Computed values

[LAK on r2SCAN geometries] amorphous phase of In-Ga-Zn-O with 2:1:3 cation stoichiometry, H atom (neighbours Zn at 1.59 Å (which has 2 O), In at 2.33 Å (5 O); nearest O at 2.84 and 2.86 Å) at an O vacancy holding two H (charge +2; as one H on metal and a hydroxyl; the missing O was bonded to 1 In and 2 Zn; nearest metals Zn at 1.9 Å, In at 2.2 Å, Zn at 2.4 Å, In at 3.1 Å and Zn at 3.6 Å) (remark: such values missed their lab check, which had only other elements; a learned potential made the glass): quadrupole coupling C_Q of ²H = 0.065 MHz, field-gradient asymmetry η = 0.11
[r2SCAN] a-InGaZnO4 (low density, 5.53 g/cc), H atom (of a hydroxyl; nearest O at 0.964 and 2.44 Å; its O has Ga at 2.12 Å (which has 5 O), In at 2.23 Å (6 O), In at 2.27 Å (5 O)) at interstitial H (charge +1; as a hydroxyl; nearest metals In at 2.6 Å, Ga at 2.6 Å, In at 3.0 Å, Ga at 3.0 Å and Zn at 3.5 Å) (remark: such values missed their lab check, which had only other elements; a learned potential made the glass; includes a lasting rearrangement of the glass): quadrupole coupling C_Q of ²H = 0.308 MHz, field-gradient asymmetry η = 0.03
[r2SCAN] amorphous In-Ga oxide (In:Ga = 1:5), H atom (of a hydroxyl; nearest O at 0.999 and 1.73 Å; its O has Ga at 1.91 Å (which has 4 O), Ga at 1.97 Å (5 O)) at interstitial H (charge +1; as a hydroxyl; nearest metals Ga at 2.3 Å, Ga at 2.4 Å, Ga at 2.5 Å, In at 3.1 Å and In at 3.2 Å) (remark: such values missed their lab check, which had only other elements; a learned potential made the glass): quadrupole coupling C_Q of ²H = 0.197 MHz, field-gradient asymmetry η = 0.07
[r2SCAN] amorphous In-Ga-Zn oxide (In:Ga:Zn = 4:2:3), H atom (of a hydroxyl; nearest O at 1.013 and 1.58 Å; its O has In at 2.08 Å (which has 5 O), In at 2.10 Å (6 O)) at interstitial H (charge -1; as a hydroxyl; nearest metals In at 2.6 Å, In at 2.7 Å, In at 2.8 Å, In at 2.8 Å and Zn at 3.1 Å) (remark: such values missed their lab check, which had only other elements; a learned potential made the glass; it may ionize in a larger cell; metals trap two of the electrons, and in HSE06 such forms are almost never as stable as charge +1; includes a lasting rearrangement of the glass): quadrupole coupling C_Q of ²H = 0.163 MHz, field-gradient asymmetry η = 0.14
[LAK on r2SCAN geometries] amorphous phase of In-Ga-Zn-O with 3:1:2 cation stoichiometry, H atom (neighbours In at 1.94 Å (which has 4 O), In at 2.02 Å (4 O), In at 2.15 Å (5 O); nearest O at 2.46 and 2.76 Å) at an O vacancy holding two H (charge 0; as two H on metals; the missing O was bonded to 4 In; nearest metals In at 1.9 Å, In at 2.2 Å, In at 2.4 Å, In at 2.4 Å and Ga at 3.4 Å) (remark: such values missed their lab check, which had only other elements; a learned potential made the glass): quadrupole coupling C_Q of ²H = 0.043 MHz, field-gradient asymmetry η = 0.77
[r2SCAN] amorphous phase of In-Ga-Zn-O with 5:1:3 cation stoichiometry, H atom (of a hydroxyl; nearest O at 1.002 and 1.67 Å; its O has Ga at 1.92 Å (which has 4 O), Zn at 2.04 Å (4 O), In at 2.47 Å (6 O)) at interstitial H (charge +1; as a hydroxyl; nearest metals Zn at 2.2 Å, Ga at 2.4 Å, In at 2.5 Å, In at 2.8 Å and In at 2.9 Å) (remark: such values missed their lab check, which had only other elements; a learned potential made the glass): quadrupole coupling C_Q of ²H = 0.183 MHz, field-gradient asymmetry η = 0.09
[HSE06 on r2SCAN geometries] amorphous phase of In-Ga-Zn-O with 3:1:1 cation stoichiometry, H atom (neighbours Zn at 1.67 Å (which has 4 O), In at 1.94 Å (5 O); nearest O at 2.76 and 2.77 Å) at interstitial H (charge -1; as H on metal; nearest metals Zn at 1.7 Å, In at 1.9 Å, In at 3.0 Å, In at 3.3 Å and Ga at 3.4 Å) (remark: such values missed their lab check, which had only other elements; a learned potential made the glass; usually not the lowest form at this charge): quadrupole coupling C_Q of ²H = 0.065 MHz, field-gradient asymmetry η = 0.27
[LAK on r2SCAN geometries] a-InGaO (In:Ga = 3:1), H atom (neighbours Ga at 1.63 Å (which has 3 O), In at 2.03 Å (5 O); nearest O at 2.67 and 2.78 Å) at an O vacancy holding one H (charge +1; as H on metal; the missing O was bonded to 3 In and 1 Ga; nearest metals Ga at 1.7 Å, In at 2.2 Å, In at 2.5 Å, Ga at 3.3 Å and In at 3.4 Å) (remark: such values missed their lab check, which had only other elements; a learned potential made the glass): quadrupole coupling C_Q of ²H = 0.070 MHz, field-gradient asymmetry η = 0.34
[HSE06 on r2SCAN geometries] amorphous In-Ga-Zn oxide (In:Ga:Zn = 4:1:1), H atom (of a hydroxyl; nearest O at 0.977 and 2.25 Å; its O has In at 2.17 Å (which has 5 O), In at 2.24 Å (6 O), In at 2.33 Å (6 O)) at interstitial H (charge +1; as a hydroxyl; nearest metals In at 2.5 Å, In at 2.6 Å, In at 2.8 Å, Ga at 3.1 Å and In at 3.1 Å) (remark: such values missed their lab check, which had only other elements; a learned potential made the glass): quadrupole coupling C_Q of ²H = 0.266 MHz, field-gradient asymmetry η = 0.04
[r2SCAN] amorphous phase of In-Ga-Zn-O with 1:4:1 cation stoichiometry, H atom (of a hydroxyl; nearest O at 1.008 and 1.58 Å; its O has Ga at 1.87 Å (which has 4 O), Ga at 2.11 Å (6 O), Ga at 2.22 Å (5 O)) at an O vacancy holding two H (charge +2; as one H on metal and a hydroxyl; the missing O was bonded to 1 In and 2 Ga; nearest metals Ga at 1.6 Å, Ga at 2.0 Å, In at 2.6 Å, Ga at 3.2 Å and Ga at 3.3 Å) (remark: such values missed their lab check, which had only other elements; a learned potential made the glass): quadrupole coupling C_Q of ²H = 0.172 MHz, field-gradient asymmetry η = 0.08
[HSE06 on r2SCAN geometries] amorphous phase of In-Ga-Zn-O with 1:1:4 cation stoichiometry, H atom (neighbours Ga at 1.68 Å (which has 3 O), Zn at 1.73 Å (3 O); nearest O at 2.79 and 2.85 Å) at an O vacancy holding one H (charge +1; as H on metal; the missing O was bonded to 1 Ga and 2 Zn; nearest metals Ga at 1.7 Å, Zn at 1.9 Å, Zn at 2.9 Å, Ga at 3.4 Å and Zn at 3.4 Å) (remark: such values missed their lab check, which had only other elements; a learned potential made the glass): quadrupole coupling C_Q of ²H = 0.066 MHz, field-gradient asymmetry η = 0.36
[LAK on r2SCAN geometries] a-InGaO (In:Ga = 2:1), H atom (neighbours In at 1.86 Å (which has 6 O), In at 2.11 Å (3 O); nearest O at 2.47 and 2.62 Å) at an O vacancy holding one H (charge -1; as H on metal; the missing O was bonded to 2 In and 1 Ga; nearest metals In at 1.4 Å, In at 1.9 Å, Ga at 2.2 Å, In at 3.4 Å and In at 3.4 Å) (remark: such values missed their lab check, which had only other elements; a learned potential made the glass; metals trap two of the electrons, and in HSE06 such forms are almost never as stable as charge +1): quadrupole coupling C_Q of ²H = 0.042 MHz, field-gradient asymmetry η = 0.19
[LAK on r2SCAN geometries] amorphous phase of In-Ga-Zn-O with 2:2:1 cation stoichiometry, H atom (of a hydroxyl; nearest O at 1.044 and 1.34 Å; its O has Zn at 1.93 Å (which has 4 O), In at 2.13 Å (6 O), In at 2.29 Å (5 O)) at interstitial H (charge -1; as a hydroxyl; nearest metals Zn at 2.3 Å, Ga at 2.4 Å, Ga at 2.4 Å, In at 2.8 Å and In at 2.9 Å) (remark: such values missed their lab check, which had only other elements; a learned potential made the glass; it may ionize in a larger cell; metals trap two of the electrons, and in HSE06 such forms are almost never as stable as charge +1): quadrupole coupling C_Q of ²H = 0.110 MHz, field-gradient asymmetry η = 0.16